DFT results

1. clean Ir(111), Si atom (in H3NSi3; bonded to H and N, and to 3 Ir of the surface) of reacted trisilylamine (split into H3NSi3 (on Ir) and 6 × H (on Ir)), coverage 0.98 × 10¹⁴ cm⁻²: r2SCAN ΔSCF on r2SCAN+rVV10 geometries (remark: not checked against measurements; other products may be lower) vacuum-referenced Si 2p3/2 BE shift (adsorbate-free substrate's work function added) from the gas-phase SiH3(NSi2H6) value for Si with bonds to 3 H and N -1.41 eV, initial-state part of the Si 2p3/2 shift (relative to Si bonded to 3 H and N in gaseous SiH3(NSi2H6), after adding the adsorbate-free surface's work function) 1.83 eV, final-state (screening) part of the Si 2p3/2 shift (relative to Si bonded to 3 H and N in gaseous SiH3(NSi2H6), after adding the adsorbate-free surface's work function) -3.24 eV